Simulation summary

clean Si(111)-2x2, adatom model, reaction H2S(g) → SH* + H* (dissociative adsorption; SH goes to the Si adatom and H to the Si rest atom) at an adatom and the nearest rest atom (bare Si and bare Si), surface supercell of 1.54 nm² by HSE06-D3(BJ)//r2SCAN+rVV10 (remark: not checked against measurements) => precursor-state adsorption energy before reaction (negative = bound) -0.48 eV, reaction energy with the separated reactants as the zero of energy, to the product -2.43 eV
amorphous SiO2 (4.1 F nm⁻²), ligand transfer F* + Si(CH3)3(NMe2) → NMe2* + SiF(CH3)3, which hands NMe2 to a top Si atom (originally bonded to 3 O and 1 F), cell area 1.45 nm² by ωB97M-V//r2SCAN+rVV10 with a CCSD(T) cluster correction (remark: not checked against measurements; one patch of a glass that a learned potential made; the surface is metastable, as it has a lower form) => adsorption energy of the unreacted molecule (negative = exothermic) -0.56 eV, energy change of reaction, separated reactants to products after desorption -0.33 eV, energy of the adsorbed products relative to the separated reactants, before desorption -0.52 eV, desorption energy of the volatile product 0.19 eV
bare Ge(100) surface with buckled (asymmetric) dimers ordered p(2×2), reaction ZrCl4 → ZrCl3* + Cl* (dissociative adsorption), surface supercell of 1.28 nm² by rev-vdW-DF2//r2SCAN+rVV10 (remark: not checked against measurements) => precursor-state adsorption energy before reaction (negative = bound) -0.90 eV, reaction energy with the separated reactants as the zero of energy, to the product -0.71 eV, best-site reaction energy, separated reactants to product (best of the sites found) -0.65 eV
hydroxylated cubic bixbyite In2O3(111) with 3.4 bridging OH groups per nm², reaction OH* + N2H4 → NHNH2* + H2O (surface group's replacement), surface supercell of 1.78 nm² by ωB97M-V//r2SCAN+rVV10 (remark: not checked against measurements) => precursor-state adsorption energy before reaction (negative = bound) -1.38 eV, energy change on going from the separated reactants to the separated products -0.31 eV, E(adsorbed products) − E(separated reactants), before desorption -0.97 eV, desorption energy of the gas-phase product 0.66 eV